Computed values

1. Zn₂CaP₂ (P-3m1), -3% uniaxial strain along [0001], other dimensions held: PBEsol m_h* (harmonic average over directions) 0.237 m_e, energy difference ΔE with respect to the unstrained lattice 7.356 meV/atom, stress along the uniaxial loading direction (positive for tension) -4.128 GPa
2. ordered Cd₀.₅Zn₀.₅S (P-4m2): BLYP m_h* (harmonic average over directions) 0.315 m_e